Computed values

Bi4Te4SeS (P2/m) | SCAN+rVV10 | E_mix (ref. Bi2Te2Se and Bi2Te2S, both R-3m): 2.015 meV/atom